DFT results

- Co4AgSe8 (space group #119), neutral point defect Se_i, 26-atom host supercell: AM05 electronic density of states near the Fermi level (within about 0.4 eV) 0.574 states/eV per atom